Simulation summary

Within rVV10, monoclinic Ti$_2$ZrMoSe$_3$S$_5$ [Cm] is found to have a mean atomic volume of 21.4 Å³ per atom. InAl2Ga3PAs5 [Cm] was studied in WC, where its mean atomic volume equals 23.6 Å³ per atom.